When a Zn dopant on a Hf site in ordered Hf0.5Zr0.5O2 (Pc) (net spin 1 μB at charge -1 and 0 μB at charge -2) is calculated with HISS (remark: one charge is never the lowest (negative U); the host also self-traps holes; such barriers missed their lab check, and real ones can be far lower), the Eb (Marcus), hole capture, q = -2 is 0.00 eV. We ran BEEF-vdW on rescaled rev-vdW-DF2 geometries on diffusion of subsurface Si toward the Al-terminated Al3Ti(110) surface (1.4 Si atoms/nm², from its most stable site up to 2.15 Å deep to that on the surface) (remark: not checked against measurements; metastable, as a structure with a displaced host atom lies over 1 eV lower; the saddle leads to a state with a displaced host atom; not the effective barrier, as the route passes a lower minimum that would trap the atom) and found that its energy of the saddle point relative to the starting site, without zero-point energy is 0.16 eV. When the aqueous conversion of [Pt(SO4)(OH)(H2O)2]⁻ (square planar, singlet, ligand bound by 1 sulfuryl O) to [Pt(SO4)(OH)(H2O)]⁻ (square planar, singlet, ligand bound by 2 sulfuryl O) (balanced by liquid water; ligand, in any protonation state: sulfate) is calculated with LC-ωPBE-D3(BJ)/SMD//B3LYP-D4 with no outer waters (remark: not checked against measurements), the Gibbs energy change under standard-state conditions at 25 °C is 11.2 kJ/mol. We ran r2SCAN on HSE06 geometries on the complex formed by an interstitial Cu atom and a Zr dopant on a Si site in low quartz (silicon(IV) oxide) (charge +2, spin 1/2, about C1 symmetry, nucleus: Si with 4 O at 1.59 to 1.66 Å, 2.82 Å from the atom with the most spin) and found that its N↑ − N↓ in the atom's Voronoi cell is 0.001 electrons. We ran r2SCAN+rVV10 on the band of the symmetric Pt-C stretch of CH3 bonded to Pt (one mode per cell) at the reacting site after the step Pt(MeCp)Me3 → C9H15Pt* + H* (Pt(MeCp)Me3 dissociates at a C-H bond of the ring's methyl) on clean Ru(0001) (1.0 nm² cell) (remark: the product may have lower forms) and found that its mean internuclear distance r of the bonds taking part in the stretch is 2.036 Å and its bond-parallel Cartesian force constant k∥ between the two bonded atoms is 11.2 eV/Å². When Cl-doped amorphous Ga-Zn-O (one Cl_O, Ga:Zn = 5:1) (at an O site originally bonded to Ga at 1.83 Å, Ga at 1.84 Å, Ga at 1.92 Å) is calculated with DD-PBE0 (remark: a learned potential made the glass; not checked against measurements; one site in one model), the Fermi level, counted upwards from the conduction band minimum, at which the ion takes two electrons and parts into a neutral O vacancy and a distant ion (charge +1) is -1.17 eV. When the complex formed by an interstitial Mn atom and Au on a lattice site in diamond cubic elemental silicon (Fd-3m) (charge +1, spin 3/2, about C3v symmetry, nucleus: Si with 4 Si at 2.33 to 2.36 Å, 6.01 Å from the atom with the most spin, mean of 3 alike) is calculated with r2SCAN on HSE06 geometries (remark: may be spin-contaminated; sensitive to the k-mesh; the isotropic part lacks core polarization), the isotropic ²⁹Si hyperfine parameter A_iso is 3.95 MHz and the anisotropic HF interaction constant b for ²⁹Si (defined by A∥ = a + 2b) is 1.06 MHz. When Zr in place of one Ti atom 4.2 Å below the Al-terminated γ-TiAl(110) surface (indices of the four-atom cell) is calculated with BEEF-vdW on rescaled rev-vdW-DF2 geometries (remark: the same calculation in rev-vdW-DF2 missed its lab check on pure metals), the substitutional energy of Zr at the Ti site (μ_Zr and μ_Ti from the pure solids) is 0.11 eV. When a Ga atom (bonded to 4 O; 3.37 Å from the defect) at an O vacancy (charge +2; the missing O was bonded to 3 Ga; nearest metals Ga at 2.4 Å, Ga at 2.8 Å, Ga at 2.9 Å, Ga at 3.2 Å and Ga at 3.3 Å) in amorphous 1:4:1 indium-gallium-zinc oxide is calculated with DFT (r2SCAN) (remark: such values missed their lab check; a learned potential made the glass; includes a lasting rearrangement of the glass), the ⁷¹Ga C_Q is 21.7 MHz and the EFG asymmetry parameter η is 0.21. When Pt(MeCp)Me3 adsorbed on 4H-SiC(0001), with one H on each top Si atom (coverage 1.02 per nm², intact) is calculated with ωB97M-V//r2SCAN+rVV10 (remark: not checked against measurements), the electronic adsorption energy ΔE_ads, exothermic negative is -0.57 eV. When F⁻-induced Si–N bond scission in Si(OH)3-NHSiH3 (a cluster representing silicon nitride) in water (2 further explicit waters, etchant at 1 mol/L, associative path) is calculated with LC-ωPBE-D3(BJ)/SMD//B3LYP-D4 (remark: this method missed its lab check), the Gibbs free energy of association of the separated reactants into the reactant complex at 25 °C is 4.8 kJ/mol, the Gibbs free energy of the first transition state (Si-F bond formation) relative to the separated reactants at 25 °C is 21.1 kJ/mol, the free energy of intermediate 1 (adduct) at 25 °C with respect to the separated reactants is 18.9 kJ/mol, the free energy of the hydrogen-transfer transition state TS2 with respect to the isolated reactants at 25 °C is 53.3 kJ/mol, the relative Gibbs energy of the adduct INT2 (25 °C, separated reactants as zero) is 55.2 kJ/mol and the Gibbs free energy change for forming the third intermediate (adduct) from the isolated reactants at 25 °C is 40.4 kJ/mol. When Se on F's site in alpha-AlF3 (R-3c) is calculated with hybrid DFT (HSE06), the d_min(Se–F), q = +5 is 1.66 Å, the Δr(Se) from the lattice site, q = +5 is 0.96 Å, the d_min(Se–F), q = +4 is 1.72 Å, the Δr(Se) from the lattice site, q = +4 is 1.51 Å, the d_min(Se–F), q = +3 is 1.80 Å and the Δr(Se) from the lattice site, q = +3 is 1.52 Å.